amorphous InGaZnO₄ quenched at 270 K/ps, O atom (bonded to 1 In and 2 Ga; 2.65 Å from the defect) at an O vacancy holding two H (charge 0; as two H on metals; the missing O was bonded to 1 In, 1 Ga and 2 Zn; nearest metals Ga at 1.8 Å, Zn at 2.0 Å, In at 2.2 Å, Zn at 2.3 Å and In at 3.6 Å) by r2SCAN (remark: not checked against measurements; a learned potential made the glass; with the core hole its sign may differ) -> initial-state chemical shift of the O 1s binding energy from its mean in the defect-free film 0.46 eV, initial-state O 1s core-level shift (CLS) from the same atom's binding energy in the pristine structure 0.05 eV
IrSi (Pnma), unsupported (100) film with a thickness of 1.11 nm, made, slab of 12 atomic layers cleaved to leave Si 1.00 Å above the underlying Ir plane on each face by r2SCAN -> density of states at the Fermi level 0.482 states/(eV atom)